First-principles data

Within HSE06-D3(BJ)//r2SCAN+rVV10, the reaction [CH3S]* + HfCl4 → Cl* + [CH3S]HfCl3 at a full inhibitor layer of methanethiol (bound by MeSH + OH* → CH3S* + H2O; 3.3 per nm²), less one molecule per cell, on amorphous HfO2 with 6.7 OH per nm² (1.19 nm² cell) (remark: not checked against measurements; one patch of a glass that a learned potential made) is found to have an overall reaction energy, separated reactants to separated products of 0.12 eV.
The reaction Ru(EtCp)* + H2 → RuH* + EtCpH on a-Al2O3 at 7.2 OH nm⁻² with surface-bound O-Ru(EtCp)* from the Ru(EtCp)(dmpd) + O-H* ligand-exchange step with Hdmpd elimination (1.11 nm² of surface per supercell) was studied in ωB97M-V//r2SCAN+rVV10 (remark: not checked against measurements; one patch of a glass that a learned potential made; the reference surface relaxed to a lower form; the slab has a lower form), where its overall reaction energy, separated reactants to separated products equals 3.46 eV and its energy of the separated products relative to the separated reactants, with surface annealing equals 3.23 eV.
The reaction [C8H18O3P]H* + Ru(EtCp)2 → [C8H18O3P]Ru(EtCp)* + EtCpH (Ru(EtCp)2 = bis(ethylcyclopentadienyl)ruthenium) at a full inhibitor layer of octylphosphonic acid (bound by OctPO3H2 → PC8H18O3* + ½ H2; 5.7 per nm²), less one molecule per cell, on bare Ru(0001) (1.57 nm² cell) was studied in r2SCAN+rVV10 (remark: not checked against measurements; a product has no bond to the surface, and might desorb; the reference layer relaxed to a lower form), where its reaction energy with the products still adsorbed, referenced to the separated reactants equals 2.49 eV.
The reaction MoOCl3* + H2 → MoHOCl2* + HCl on amorphous Ta2O5 with 4.7 OH per nm² plus the O-MoOCl3* groups left by O-H* + MoOCl4 → O-MoOCl3* + HCl (1.27 nm² of surface per supercell) was studied in optB88-vdW//r2SCAN+rVV10 (remark: not checked against measurements; one patch of a glass that a learned potential made; the precursor's own reaction is doubtful; the slab has a lower form), where its reaction energy with the products still adsorbed, referenced to the separated reactants equals 0.64 eV, its overall reaction energy, separated reactants to separated products equals 1.10 eV and its by-product desorption energy equals 0.46 eV.
Within optB88-vdW//r2SCAN+rVV10, the reaction N-H* + Ru(EtCp)2 → N-Ru(EtCp)* + EtCpH (Ru(EtCp)2 = bis(ethylcyclopentadienyl)ruthenium) at a full inhibitor layer of phenol (bound by phenol → C6H5O* + H*; 1.7 per nm²), less one molecule per cell, on a-Si3N4 with an areal density of 4.3 per nm² for NH2 and 4.3 per nm² for NH (1.16 nm² of surface per supercell) (remark: not checked against measurements; its edge-sharing tetrahedra may be unusually reactive; one patch of a glass that a learned potential made; the slab has a lower form) is found to have a reaction energy with the products still adsorbed, referenced to the separated reactants of 0.27 eV and an overall reaction energy, separated reactants to separated products of 1.82 eV.
Within HSE06-D3(BJ)//r2SCAN+rVV10, the reaction O-H* + Mo(MeCp)(CO)2(NO) → O-Mo(CO)2(NO)* + MeCpH (Mo(MeCp)(CO)2(NO) = dicarbonyl(methylcyclopentadienyl)(nitrosyl)molybdenum) at a full inhibitor layer of bis(dimethylamino)dimethylsilane (bound by SiMe2(NMe2)2 + H* → SiC4H12N* + C2H7N; 2.1 per nm²) on amorphous SiO2 with 4.1 OH/nm² (1.45 nm² of surface per supercell) (remark: not checked against measurements; one patch of a glass that a learned potential made; the slab has a lower form) is found to have a reaction energy with the products still adsorbed, referenced to the separated reactants of 0.13 eV and an overall reaction energy, separated reactants to separated products of 0.73 eV.
The reaction [C5H4N]H* + MoO2Cl2 → [C5H4N]MoO2Cl* + HCl at a full inhibitor layer of pyridine (bound by pyridine → C5H4N* + H*; 2.0 per nm²) on a-MoO3 with 4.1 OH/nm² (Mo native oxide model) (1.46 nm² of surface per supercell) was studied in optB88-vdW//r2SCAN+rVV10 (remark: not checked against measurements; a structure isn't fully relaxed; one patch of a glass that a learned potential made), where its overall reaction energy, separated reactants to separated products equals -0.64 eV.
The reaction [C3H7O]* + Ru(EtCp)2 → EtCp* + [C3H7O]Ru(EtCp) (Ru(EtCp)2 = bis(ethylcyclopentadienyl)ruthenium) at a full inhibitor layer of isopropanol (bound by iPrOH → C3H7O* + ½ H2; 3.4 per nm²), less one molecule per cell, on clean (111) facet of Cu (1.48 nm² of surface per supercell) was studied in rev-vdW-DF2//r2SCAN+rVV10 (remark: not checked against measurements), where its overall reaction energy, separated reactants to separated products equals 2.06 eV.
Within r2SCAN+rVV10, the reaction Al(iBu)3 → C12H26Al* + H* (by C-H scission; Al(iBu)3 = triisobutylaluminium) at a full inhibitor layer of butanethiol (bound by BuSH → C4H9S* + ½ H2; 5.9 per nm²), less one molecule per cell, on clean (110) facet of Mo (1.54 nm² of surface per supercell) (remark: not checked against measurements) is found to have a reaction energy with the products still adsorbed, referenced to the separated reactants of -0.02 eV.
The reaction RuO4 → RuO3* + O* at a full inhibitor layer of 2,2,6,6-tetramethyl-3,5-heptanedione (enol) (bound by Hthd → C11H19O2* + ½ H2; 1.7 per nm²) on clean TiN(100) (1.78 nm² of surface per supercell) was studied in optB88-vdW//r2SCAN+rVV10 (remark: not checked against measurements; its electronic state is in doubt; other bonds change too), where its reaction energy with the products still adsorbed, referenced to the separated reactants equals -7.84 eV.
Within optB88-vdW//r2SCAN+rVV10, the reaction MoCl5 → MoCl4* + Cl* at a full inhibitor layer of phenylphosphonic acid (bound by PhPO3H2 → PC6H6O3* + ½ H2; 2.0 per nm²) on clean (110) facet of W (1.48 nm² of surface per supercell) (remark: not checked against measurements) is found to have a reaction energy with the products still adsorbed, referenced to the separated reactants of -1.96 eV.
The reaction Si-H* + Hf(OiPr)4 → Si-OiPr* + HfH(OiPr)3 (Hf(OiPr)4 = tetraisopropoxohafnium) on 2×1-reconstructed Si(100) with both atoms of each dimer terminated by one H apiece (2.36 nm² of surface per supercell) was studied in HSE06-D3(BJ)//r2SCAN+rVV10 (remark: not checked against measurements), where its reaction energy with the products still adsorbed, referenced to the separated reactants equals -0.64 eV, its overall reaction energy, separated reactants to separated products equals 0.63 eV and its by-product desorption energy equals 1.27 eV.